First-principles data

formula	space group	method	colour CIELAB (L*)	colour CIELAB (a*)	colour CIELAB (b*)	colour CIELAB (C*)
TaRuPtCu	F-43m, No. 216	DFT (r2SCAN)	76	1	-6	6
MgAg2Zn2	P4/mbm, No. 127	DFT (r2SCAN)	90	0.00	-2	2
ScZrPdCu	F-43m	DFT (r2SCAN)	70	7	13	14
Sc6P2N	P21/c, No. 14	DFT (r2SCAN)	67	1	8	8
ZrTa5C5	C2/m, No. 12	DFT (r2SCAN)	76	-2	3	3
Nb12PdGa3	Pmmm, No. 47	DFT (r2SCAN)	83	1	5	5
BaSbI	Cmcm, No. 63	r²SCAN+rVV10	63	29	28	40
HfTi2N3	Immm, No. 71	DFT (r2SCAN)	89	-6	47	48
LiRhPtGa	F-43m, No. 216	DFT (r2SCAN)	80	1	2	2
Fe3Co3Si2	Pmmm	DFT (r2SCAN)	79	-1	3	3
Pt8InGa2	C2/m, No. 12	DFT (r2SCAN)	81	0.00	5	5
Fe2CoRh	P4/mmm	DFT (r2SCAN)	78	-1	-3	3